Formula & Case & Functional & Remark & Result \\
\hline
ferroelectric orthorhombic HfO$_2$ & Sr-on-Hf substitution, charge -1, spin 1/2, about C1 symmetry, nucleus: Hf with 7 O at 2.04 to 2.25 Å, 3.11 Å from the atom with the most spin & hybrid DFT (HSE06) & this charge is never the stable one; the electron may be partly the host's own; the isotropic part lacks core polarization & smallest-magnitude principal value of the ¹⁷⁷Hf hyperfine tensor -5.75 MHz; hafnium-177 hyperfine interaction tensor eigenvalue with the middle absolute value -5.84 MHz; ¹⁷⁷Hf A-tensor eigenvalue of largest magnitude -6.58 MHz \\
amorphous In-Zn oxide (In:Zn = 1:2) & Zn atom (with a share of the trapped electrons; neighbours O at 1.94, 1.97 and 2.12 Å; nearest metal In at 2.64 Å; 4.17 Å from the defect) at interstitial H (charge -1; as a hydroxyl; nearest metals Zn at 2.2 Å, Zn at 2.4 Å, Zn at 2.5 Å, In at 2.7 Å and In at 2.7 Å) & HSE06 on r2SCAN geometries & such values missed their lab check; a learned potential made the glass; metals trap two of the electrons, and in HSE06 such forms are almost never as stable as charge +1; includes a lasting rearrangement of the glass & ⁶⁷Zn C_Q 23.1 MHz; asymmetry parameter of the nuclear quadrupole interaction 0.39 \\
amorphous In-Ga-Zn-O (In:Ga:Zn = 1:3:6) & O atom (bonded to 1 Ga and 3 Zn; 3.16 Å from the defect) at interstitial H (charge -1; as a hydroxyl; nearest metals Zn at 2.2 Å, Zn at 2.4 Å, Ga at 2.4 Å, Zn at 2.7 Å and Zn at 2.8 Å) & LAK on r2SCAN geometries & such values missed their lab check; a learned potential made the glass; metals trap two of the electrons, and in HSE06 such forms are almost never as stable as charge +1; includes a lasting rearrangement of the glass & nuclear quadrupole coupling constant C_Q of ¹⁷O 3.10 MHz \\
substrate-free Hf$_{0.5}$Zr$_{0.5}$O$_2$ film with a thickness of 6 cation layers, cut parallel to the (001) plane of the polar Pca21 crystal & polarization along c, alternating Hf and Zr planes, 1×2 surface cell, 2 × (OH⁻ on +P, H⁺ on −P), 1 Zn on Hf sites and 1 O vacancy per 53 Å² cell, dopants in the surface cation layer on the +P side & PBEsol on r2SCAN+rVV10 geometries & not checked against measurements; the doped film is only metastable; sensitive to the arrangement of H & doping-induced change in the vacuum level difference (positive polar surface minus negative polar surface) 0.06 eV \\
(Er, Ta) co-doped anatase TiO$_2$ (1 Er_Ti + 1 Ta_Ti in 16 f.u.) & most favorable arrangement found, P1 symmetry, no external stress, a ≤ b in the ideal anatase frame & PBEsol on r2SCAN+rVV10 geometries & not checked against measurements & average a-axis dynamical effective charge of erbium 4.45 e; mean Born effective charge Z*$_{bb}$ of Er 4.22 e; average Born effective charge of Er along the c axis 4.14 e; average a-axis dynamical effective charge of oxygen -3.15 e; mean Born effective charge Z*$_{bb}$ of O -3.17 e; average Born effective charge of O along the c axis -2.78 e \\
amorphous In-Ga oxide (In:Ga = 1:1) & O atom (bonded to 1 In and 2 Ga; 3.05 Å from the defect) at interstitial H (charge +1; as a hydroxyl; nearest metals Ga at 2.5 Å, In at 2.6 Å, Ga at 2.6 Å, Ga at 2.7 Å and In at 2.8 Å) & LAK on r2SCAN geometries & such values missed their lab check; a learned potential made the glass; includes a lasting rearrangement of the glass & nuclear quadrupole coupling constant C_Q of ¹⁷O 5.49 MHz \\
the intermediate in the aqueous cleavage of the Si-O bond of Si(OH)3-OH by water (helped by ethylenediamine) & 3 further explicit waters, etchant at 1 mol/L, associative path; at this point: adduct & B3LYP-D4/C-PCM & - & Si–O distance to the leaving group 1.683 Å \\
Pca2₁ ZrO$_2$ with 6.25% Sn on the cation sites & polar-phase (001) in-plane lattice, ε$_∥$ = 0%, this phase in its lowest-energy epitaxial orientation, single quasirandom Zr$_{30}$Sn$_2$O$_{64}$ supercell & r2SCAN+rVV10 & not checked against measurements & minimum pseudocubic lattice parameter 5.057 Å; intermediate pseudocubic lattice parameter 5.084 Å; largest pseudocubic lattice parameter 5.275 Å \\